First-principles data

At the r2SCAN level, K6ZnS4 [P63mc] shows a conduction-band effective mass of 0.40 m0. At the r²SCAN+D3(BJ)-ATM level, ordered Na0.5Li0.5I3O8 [P-4, #81] (+1.6% biaxial strain in the (100) plane) (remark: doubtful: the cells may differ in a second way, such as a distortion that only some of them made, so their differences needn't come from the stated change) shows a conduction-band effective mass of 1.32 m0. According to PBE, Y2HfGeO7 [Cm, #8] (at 5 GPa) has a conduction-band effective mass of 0.59 m0. According to PBE, rhombohedral YOF has a conduction-band effective mass of 1.34 m0. According to BLYP, ScBPAs [R3m, #160] has a conduction-band effective mass of 0.56 m0. According to PBEsol, an ultrathin sheet of PtSe2 (+2.4% uniaxial strain in its plane, at right angles to a shortest lattice vector, other dimensions held) (remark: doubtful) has a conduction-band effective mass of 0.28 m0. According to optB86b-vdW, ordered K1.5Na0.5TeO3 [P-3, #147] (-3.6% biaxial strain in the (0001) plane) has a conduction-band effective mass of 1.16 m0. According to PBEsol, ScInN2 [Cm] (-1.2% uniaxial strain along [100]) (remark: doubtful) has a conduction-band effective mass of 0.34 m0. According to r2SCAN, ordered TiSi0.5Ge0.5O4 [Imm2, #44] has a conduction-band effective mass of 1.40 m0. At the GLLB-SC level, Zn2AsBr [P2, #3] (remark: doubtful) shows a conduction-band effective mass of 0.45 m0. According to SCAN, MgCd2S3 [Imm2, #44] has a conduction-band effective mass of 0.21 m0. According to LDA, ordered InGa0.5Al0.5S3 [P-6m2, #187] has a conduction-band effective mass of 0.09 m0. At the PBE level, ordered Zr0.5Ti0.5O2 [Pmn2_1, #31] (+2% biaxial strain in the (001) plane) shows a conduction-band effective mass of 0.96 m0. According to PBE+D3(BJ), ordered W0.5Mo0.5Se1.5Te0.5 [P3m1, #156] (-3.6% biaxial strain in the (0001) plane) has a conduction-band effective mass of 0.43 m0. According to PBE, Cs2SnCl6 [I4/mmm, #139] has a conduction-band effective mass of 0.68 m0. According to PBEsol, Ba3Hf2SnO9 [P-3m1, #164] has a conduction-band effective mass of 0.69 m0. According to LDA, cotunnite (PbCl2) (remark: doubtful) has a conduction-band effective mass of 0.83 m0. At the r²SCAN+D4 level, ordered In0.75Al0.25N [Pm, #6] (+0.75% biaxial strain in the (100) plane) shows a conduction-band effective mass of 0.10 m0. According to PBE, BaZnOSe [Pm, #6] (+3% biaxial strain in the (001) plane, other dimensions held) has a conduction-band effective mass of 0.36 m0. At the LDA level, Li5AlN2Te [P4/mmm, #123] shows a conduction-band effective mass of 0.24 m0. At the PBE level, TiPtS4 [P2/m] (remark: doubtful: the gap is so narrow that the bands may be inverted) shows a conduction-band effective mass of 0.38 m0. At the PBE+D3(BJ) level, cubic CsPbBr3 (at 2 GPa) shows a conduction-band effective mass of 0.17 m0. According to revPBE+D3(BJ), ordered In0.5GaAl0.5S3 [R3, #146] has a conduction-band effective mass of 0.12 m0. At the mBJ level, GaAl2B3N6 [P3m1, #156] shows a conduction-band effective mass of 0.70 m0.